Computed values

At the PBEsol + Landauer transport level, interstitial O at the asymmetric 33.6° grain boundary (-2 -13 5)/(-3 -3 2) (Σ33) in bcc Mo (site ranked 66 of 90 from the most stable by a learned potential, 0.72 solute atoms per nm²) (remark: the same calculation in r2SCAN missed its lab check on pure metals' clean boundaries) shows a RA_doped − RA_clean of 0.068 fΩ m², a specific resistance of 0.881 fΩ m², an electron reflection coefficient R (mean), (-2 -13 5) side incidence of 52.9 %, an electron reflection coefficient R (mean), (-3 -3 2) side incidence of 52.1 % and a conductance per area from the Landauer formula of 0.5960 ×10¹⁵ S/m².
At the PBEsol + Landauer transport level, C_i at the fcc Cu asymmetric Σ75 (3 -4 0)/(2 -11 10) GB (52.2° misorientation) (site 50 of 70, sorted from most to least stable with an ML potential, 1.04 solute atoms nm⁻²) (remark: the same calculation in r2SCAN missed its lab check on pure metals' clean boundaries) shows a RA_doped − RA_clean of 0.102 fΩ m², a specific resistance of 0.297 fΩ m², an average reflection probability R of 25.8 % and a conductance per area from the Landauer formula of 0.8677 ×10¹⁵ S/m².
At the PBEsol + Landauer transport level, the O interstitial solute at the 70° (10 -6 -4 1)/(8 -6 -2 -9) asymmetric GB in hcp-Ru (site 100 of 137, sorted from most to least stable with an ML potential, 0.99 solute atoms nm⁻²) (remark: the same calculation in r2SCAN missed its lab check on pure metals' clean boundaries) shows a RA_doped − RA_clean of 0.067 fΩ m², a specific resistance of 0.829 fΩ m², an electron reflection coefficient R (mean), (10 -6 -4 1) side incidence of 53.8 %, an electron reflection coefficient R (mean), (8 -6 -2 -9) side incidence of 59.4 % and a conductance per area from the Landauer formula of 0.6821 ×10¹⁵ S/m².